[r2SCAN meta-GGA] Ti3NbS6 (space group R-3): bulk modulus = 80 GPa
[r2SCAN meta-GGA] orthorhombic La2IrS5 (space group No. 55): bulk modulus = 82 GPa
[r2SCAN meta-GGA] monoclinic InRuO4 (space group No. 14): bulk modulus = 200 GPa
[r2SCAN meta-GGA] rhombohedral ZnAl3 (space group No. 166): bulk modulus = 92 GPa